{"compound": "La0.8Dy0.2O1.5/GaN", "method": "r²SCAN", "remark": "a learned potential made the glass", "insulator density [g/cm³]": 6.527, "insulator's optical permittivity": 4.232}